Simulation summary

| compound | symmetry | functional | result |
|---|---|---|---|
| Rh4Ni3Cr | Pmma, no. 51 | r2SCAN | magnetic moment 0.3 μB per atom |
| TaPd5Pt6 | Immm | r2SCAN | permittivity at 633 nm (ε1) -14; permittivity at 633 nm (ε2) 27 |
| Mg2MoRh5B2 | P4/mbm | r2SCAN | permittivity at 633 nm (ε1) 7.4; permittivity at 633 nm (ε2) 19 |
| PdLaSr | C2/m, no. 12 | r2SCAN | states at the Fermi level 0.74 per eV per atom |
| AlGaIr2 | Fm-3m, no. 225 | r2SCAN | formation energy -0.7 eV per atom |
| CrZnF6 | R-3, no. 148 | r²SCAN+U | magnetisation 0.24 T |
| ScYSr2S4 | P2/m, no. 10 | r2SCAN | absorption of a small sphere in water (400 to 700 nm) 16 μm²/μm³; absorption of a small sphere in water (700 to 1350 nm) 31 μm²/μm³ |
| Co3Ca2O8 | P6_3mc, no. 186 | r²SCAN+U | electron density of states mass 5.6 m_e; effective density of conduction states at 300 K 3.3e+20 per cm³; distance to the next conduction band of its spin 0.00 eV; distance to the conduction bottom of the other spin 0.33 eV; hole mass 4.7 m_e; hole density of states mass 7.4 m_e |